DFT results

We ran GFN1-xTB (tight binding) on B4N2AsP in P1 and found that its D(E) averaged from about 0.4 eV below to about 0.4 eV above EF is 0.164 states/eV per atom, its Voigt–Reuss–Hill shear modulus is 94.40 GPa, its Young's modulus (Voigt–Reuss–Hill average) is 241.8 GPa, its maximum zone-centre vibrational frequency of the computational cell is 987.6 cm-1, its B2NP–B2NAs mixing energy (Cm endmembers as reference) is 17.09 meV atom⁻¹ and its VRH Poisson's ratio is 0.281.